We ran HSE06 on r²SCAN+rVV10 geometries on the polar Pca2₁ phase of ZrO$_{2}$ with 6.25 cat.% Sr and compensating vacancies on 3.12% of O sites (film orientation (001), +2% biaxial strain, single quasi-random Zr$_{30}$Sr$_{2}$O$_{62}$ supercell, lowest unconstrained path located for switching 32 formula units) and found that its computed band gap (at the transition state) is 5.10 eV.
When B-doped rutile TiO$_{2}$ with 1 B replacing Ti and 1 interstitial H per 16 formula units (most stable configuration found, fully relaxed cell, P1 symmetry) is calculated with HSE06 on r²SCAN+rVV10 geometries (remark: not checked against measurements; the rutile cell can't hold a distortion that may lower it), the computed band gap is 3.51 eV.
When the polar Pca2₁ phase of Hf$_{0.75}$Zr$_{0.25}$O$_{2}$ with 12.5 cat.% Ga and compensating vacancies on 3.12% of O sites (zero stress, single Hf$_{21}$Zr$_{7}$Ga$_{4}$O$_{62}$ SQS, lowest-energy unconstrained switching path found, 32 f.u. reversed) is calculated with HSE06 on r²SCAN+rVV10 geometries, the computed band gap (at the transition state) is 4.60 eV.
When the antipolar Pbca phase of ZrO$_{2}$ with La substituted on 6.25% of the cation sites and 1.56% of the O sites vacant for charge compensation (lattice-matched to the polar phase's (111) plane under +3% biaxial strain, own minimum-energy orientation, cation disorder from a single Zr$_{30}$La$_{2}$O$_{63}$ SQS) is calculated with GGA-PBEsol (remark: not checked against measurements), the computed band gap (counting any defect levels) is 3.60 eV.
When the polar Pca2₁ phase of Hf$_{0.5}$Zr$_{0.5}$O$_{2}$ with 6.25 cat.% Pr and compensating vacancies on 1.56% of O sites (fully relaxed, single Hf$_{15}$Zr$_{15}$Pr$_{2}$O$_{63}$ SQS) is calculated with r²SCAN+rVV10 (remark: not checked against measurements; 4f levels left out), the computed band gap (counting any defect levels) is 3.86 eV.
When Zn/Hf co-substituted Al$_{0.75}$Sc$_{0.25}$N in the layered hexagonal phase, kept flat, with cation-site fractions of 8.33% and 8.33%, respectively (fully relaxed, single Al$_{28}$Sc$_{12}$Hf$_{4}$Zn$_{4}$N$_{48}$ SQS) is calculated with HSE06 on r²SCAN+rVV10 geometries (remark: this method missed its lab check), the computed band gap (counting any defect levels) is 2.58 eV.
We ran HSE06 on r²SCAN+rVV10 geometries on wurtzite AlN co-doped with Sr (12.5% of cation sites) and Sn (12.5% of cation sites) (zero stress, single Al$_{36}$Sr$_{6}$Sn$_{6}$N$_{48}$ SQS, lowest-energy unconstrained switching path found, 48 f.u. reversed) and found that its computed band gap (at the transition state) is 2.05 eV.
We ran r²SCAN on h-BN-like Al$_{0.75}$Sc$_{0.25}$N with 6.25% Zr and 2.08% compensating vacancies on the cation sublattice, constrained to be planar (epitaxially strained to the (0001) plane of the wurtzite phase at -2% biaxial strain, single Al$_{32}$Sc$_{12}$Zr$_{3}$N$_{48}$ SQS) (remark: the same calculation in HSE06 missed its lab check) and found that its computed band gap (counting any defect levels) is 2.05 eV.